DFT results

Compound, Space group, System, Theory, Remark, Result
Nb5Ir7, Pmm2, "V_Nb^{0} (site 3 of 3), 24 atoms/cell", HSE06, -, average DOS within approximately ±0.4 eV of the Fermi level 0.647 states/eV per atom
CaIrO3-type NaZnF3, -, -, DD-RSH-CAM, -, computed width of the largest electronic gap close to E_F 11.09 eV; computed occupied-unoccupied gap 11.09 eV
Ta2Nb5, I4/mmm, "(110) face, 4.6 Å thick film", r2SCAN, -, γ_surf 2.34 J m⁻²
Mn2CoSn, F-43m, "Fe_Sn, x_Fe = 25%", PBEsol, -, average DOS within approximately ±0.4 eV of the Fermi level 0.752 states/eV per atom; spin polarisation of the electronic states near the Fermi level 44.72 %; total spin magnetic moment of the cell 16 μ_B; largest atomic spin magnetic moment 3.325 μ_B
CrFeCoGa, F-43m, -, MACE-MPA-0 (machine-learned potential), -, cell volume per atom 11.8 Å3/atom
Mg2RhAl3, P6_3/mmc, -, PBEsol, -, computed bandgap energy 0.00 eV
Al, P31m, "Hg_Al (site 1 of 4), sublattice concentration 1/54", HSE06, -, average DOS within approximately ±0.4 eV of the Fermi level 0.398 states/eV per atom
AgNi2IO6, R3, "neutral Ni-on-Ag antisite, 40-atom cell", PBEsol, doubtful, total spin magnetic moment of the cell 9.001 μ_B; largest atomic spin magnetic moment 1.475 μ_B
NiRe2O8, P-3m1, "two-dimensional (2D) nanosheet, 1 monolayer", PBEsol+DMFT, -, long-time d-shell moment in the paramagnet (maximum over sites) 1.818 μ_B; highest instantaneous on-site magnetic moment of the d electrons 1.880 μ_B
CaMg3La2Pt4, C222, -, r2SCAN, -, average DOS within approximately ±0.4 eV of the Fermi level 0.503 states/eV per atom; enthalpy of mixing ΔH_mix from the I4/mmm end members Mg2LaPt2 and Ca2LaPt2 11.48 meV atom⁻¹
Ca3Ni2Ga3, P-1, -, LDA, -, average DOS within approximately ±0.4 eV of the Fermi level 0.524 states/eV per atom
NbO, Pm-3m, "Mg_Nb, sublattice concentration 1/12", PBEsol, -, ΔE_sub 0.38 eV
HNiOCl, P6_3mc, "(11-20) face, 6.6 Å thick film", HSE06, -, largest atomic spin magnetic moment 1.724 μ_B
Te2As2Se, -, "As_Se^{0} in a sheet, 60 atoms/cell", r2SCAN, -, "thickness excluding van der Waals radii 6.588 angstrom; avg. 1NN radial relaxation around the defect (+ outward, − inward) -0.087 angstrom; maximum change in position of a host atom 0.089 angstrom"
In3AlAs4, Amm2, -, PET-OMAD-S (machine-learned potential), -, formation energy -0.24 eV atom⁻¹
SrSbS2I, P2_1/m, "(010) face, 10.5 Å thick film", PBEsol, -, electron affinity χ 3.51 eV